AgAu4Sn3Sr2 (space group P-4m2, no. 115) (under biaxial strain of +1% in the (001) plane) was studied in DFT-r2SCAN, where its lattice parameter a equals 4.778 Å, its c-axis length equals 10.87 Å, its mass per unit volume equals 9.555 g/cm³, its ⟨d_NN⟩ equals 2.885 Å, its shortest Ag–X distance (X in the first shell) equals 2.755 Å and its longest center-to-vertex distance in the Ag coordination polyhedron equals 2.755 Å.
Within DFT-r2SCAN, AsGa2In3Sb4 (space group Imm2, no. 44) is found to have a lattice parameter a of 4.448 Å, a lattice parameter b of 4.456 Å, a c-axis length of 31.57 Å, a mass per unit volume of 5.551 g/cm³ and a ⟨d_NN⟩ of 2.707 Å.
Within DFT-PBEsol, Fe2Co3Pt4 (space group C2/m) is found to have a lattice parameter a of 8.263 Å, a lattice parameter b of 3.749 Å, a c-axis length of 7.863 Å, a mass per unit volume of 15.29 g/cm³, a ⟨d_NN⟩ of 2.570 Å and an angle β between the conventional lattice vectors a and c of 107.5 degrees.
Hf5Se2Te6 (space group C2/m, no. 12) was studied in DFT-PBEsol, where its lattice parameter a equals 13.12 Å, its lattice parameter b equals 7.857 Å, its c-axis length equals 9.330 Å, its mass per unit volume equals 8.659 g/cm³, its ⟨d_NN⟩ equals 2.742 Å and its angle β between the conventional lattice vectors a and c equals 133.6 degrees.
Within DFT-r2SCAN, Ba2Cl2PTl (space group P-6m2, no. 187) (-2.25% axial strain in the [1-100] direction) is found to have a lattice parameter a of 4.435 Å, a c-axis length of 11.98 Å, a mass per unit volume of 4.651 g/cm³, a ⟨d_NN⟩ of 3.189 Å, a shortest P–X distance (X in the first shell) of 3.144 Å and a longest center-to-vertex distance in the P coordination polyhedron of 3.155 Å.
Within DFT-r2SCAN, beta-Cr2N (space group P-31m) (+2% uniaxial strain along [1-100]) is found to have a lattice parameter a of 4.833 Å, a c-axis length of 4.335 Å, a mass per unit volume of 6.776 g/cm³, a ⟨d_NN⟩ of 1.917 Å, a shortest Cr–X distance (X in the first shell) of 1.907 Å and a longest center-to-vertex distance in the Cr coordination polyhedron of 1.949 Å. Experimentally, unstrained Cr2N (P-31m) has a density of 6.51 g/cm³ (X-ray density). Experimentally, unstrained Cr2N (hexagonal, P-31m) has a = 4.796, c = 4.47 Å.
O7Sc2Sr3 (space group I4/mmm, no. 139) (under biaxial strain of -0.75% in the (001) plane) was studied in DFT-r2SCAN, where its lattice parameter a equals 4.070 Å, its c-axis length equals 20.89 Å, its mass per unit volume equals 4.460 g/cm³, its ⟨d_NN⟩ equals 2.187 Å, its shortest O–X distance (X in the first shell) equals 2.035 Å and its longest center-to-vertex distance in the O coordination polyhedron equals 2.104 Å.
O4PtSi2 (space group P21/c, no. 14) was studied in r²SCAN+rVV10, where its lattice parameter a equals 4.672 Å, its lattice parameter b equals 5.682 Å, its c-axis length equals 6.216 Å, its mass per unit volume equals 7.126 g/cm³, its ⟨d_NN⟩ equals 1.797 Å and its angle β between the conventional lattice vectors a and c equals 117.1 degrees.